Computed values

According to rSCAN, Hf2 N5 Ti3 in I4/mmm, no. 139 has a N(E) within ~0.2 eV of EF of 0.373 states/eV per atom. At the PBE level, a free-standing 2D crystal of S1 Te1 Ti1 (remark: doubtful) shows a N(E) within ~0.2 eV of EF of 0.359 states/eV per atom. According to AM05, Mo7 Ti1 in P2/m, no. 10 has a N(E) within ~0.2 eV of EF of 0.529 states/eV per atom. At the rSCAN level, MnFe3 in P4/mmm (-2% biaxial strain in the (110) plane) shows a N(E) within ~0.2 eV of EF of 1.089 states/eV per atom, a mean carrier speed at the Fermi energy of 3.038 10⁵ m/s, an electron spin polarization in an energy window around EF of 7.96 % and a highest spin moment of any atom of 2.521 μ_B. According to MS2, Au2 In1 Pd1 in P3m1, no. 156 has a N(E) within ~0.2 eV of EF of 0.354 states/eV per atom. At the optB88-vdW level, CuAl in Pm-3m shows a N(E) within ~0.2 eV of EF of 0.339 states/eV per atom, a mean carrier speed at the Fermi energy of 9.466 10⁵ m/s, an elastic stiffness coefficient c11 of 90.45 GPa and an elastic stiffness coefficient c12 of 127.2 GPa. At the PBE level, Ti4CrC5 in R-3m (-1% biaxial strain in the (0001) plane) shows a N(E) within ~0.2 eV of EF of 0.265 states/eV per atom, an electron spin polarization in an energy window around EF of 5.03 %, a highest spin moment of any atom of 0.280 μ_B, a strain energy per atom of 3.361 meV per atom and an average in-plane stress (tensile positive) of -5.729 GPa. At the LDA level, C2 Ge1 Si2 in R3m, no. 160 (biaxially strained by -0.8% in the (0001) plane) shows a N(E) within ~0.2 eV of EF of 0.132 states/eV per atom.